| Formula | Space group | System | Theory | Remark | Result |
|---|---|---|---|---|---|
| amorphous Si3N4 slab bearing 4.3 NH2 and 4.3 NH per square nanometer of surface | - | etch step (*N)3Si(NH2) + HCl(g) → (*N)3SiCl + NH3(g) (HCl replacing NH2), Si site with initial Si-N bond lengths of 1.72, 1.75, 1.77 and 1.77 Å, cleavage of the 1.72 Å bond, 1.16 nm² surface cell | r2SCAN+rVV10 | one patch of a glass that a learned potential made; one site of one small amorphous model; the saddle covers only a later part of the step; the surface is metastable, as it has a lower form | Si-Cl distance at the transition state (a bond that the reaction forms) 2.31 Å; N-H distance at the transition state (a bond that the reaction forms) 1.01 Å; scissile Cl–H bond length in the transition structure 2.61 angstrom; scissile Si–N bond length in the transition structure 2.60 angstrom |
| surface reaction Al(CH3CH(CH2)CH3)Cl(ads) → Al(CH3CH(CH2)CH3)(ads) + Cl(ads) on Al3Ti(110) with Al termination | - | - | rev-vdW-DF2 | - | Al-Cl separation at the saddle point for the dissociating bond 3.29 angstrom; imaginary frequency of the transition state (magnitude, rigid slab) 48 cm-1; q_ads(TS), net Bader charge -0.84 e; zero-point energy correction to the forward activation energy 0.00 eV |
| Si | Fd-3m | in tension along [211], other stresses relaxed | DFT-r2SCAN | not checked against measurements | engineering strain corresponding to the ideal tensile strength 20 % |
| unsupported (0001) slab of corundum-type α-Al2O3 (space group R-3c) containing 8 cation layers | - | hkl in the 4.8 × 4.8 × 13.0 Å cell setting, O → 2 F substitution at a coverage of 1 per 20 Å² on each surface | r2SCAN+rVV10 | not checked against measurements | layer-averaged bond length for cation layer 1 (layer 1 outermost, both faces averaged) 1.806 angstrom; layer-averaged bond length for cation layer 2 (layer 1 outermost, both faces averaged) 1.898 angstrom; layer-averaged bond length for cation layer 3 (layer 1 outermost, both faces averaged) 1.899 angstrom; layer-averaged bond length for cation layer 4 (layer 1 outermost, both faces averaged) 1.898 angstrom |
| rhombohedral lanthanum aluminum oxide | - | oxygen divacancy, lowest-energy structure taken separately for each charge | DFT-r2SCAN | rough, as the host's stress is far from linear; not checked against measurements | dε(+1/0)/dP, referenced to the VBM -6 meV/GPa; d(EC − ET)/dp, +1/0 level 0 meV/GPa |
| dissociation of gaseous Ru(CO)2(N2) into Ru(CO)2 and N2 | - | - | r2SCAN-D4//ωB97X-D3(BJ) | not checked against measurements | bond dissociation energy (BDE) at 0 K 1.00 eV |
| Si–H cleavage of SiF3-H by F⁻ (in water) | - | with 3 extra explicit water molecules and 1 M etchant, via an associative route | r2SCAN-D4/SMD//B3LYP-D4 | this method missed its lab check; the change with temperature is unreliable | log₁₀(k_TST/s⁻¹) per bond (80 °C, [etchant] = 1 M) 4.5 |
| gaseous WF6(SMe2)⁺ | - | doublet, in loosely held pieces, cation of: (dimethyl sulfide)hexafluorotungsten | ωB97X-D3(BJ) | - | zero-point vibrational energy (ZPVE) 2.468 eV |